Simulation summary

DFT (PBE) gives NbMoN2 (space group P-3m1) (P-3m1 order with 62% unlike pairs) a density of states within about 0.4 eV of the Fermi level of 0.433 states/eV per atom and an energy relative to the P-3m1 order with 25% unlike pairs of -12.87 meV/atom.

DFT (PBE) predicts that hexagonal Ti$_4$CdSnC$_2$ (space group P$\bar{6}$m2) (+2.4% biaxial strain in the (0001) plane) has a density of states within about 0.2 eV of the Fermi level of 0.425 states/eV per atom.

DFT (PBEsol) gives In3PSb2 (space group I4/mmm) (+1.6% uniaxial strain along [100]) a density of states within about 0.2 eV of the Fermi level of 0.597 states/eV per atom.

DFT (PBEsol) gives triclinic Si$_3$GeAs$_4$SeO (space group P1) a density of 3.988 g/cm³, a mean distance to the nearest neighbour of 2.139 Å, a lattice constant a of 6.186 Å, a lattice constant b of 6.406 Å, a lattice constant c of 6.413 Å and a mean distance from the As site to its 3 nearest neighbours of 2.391 Å.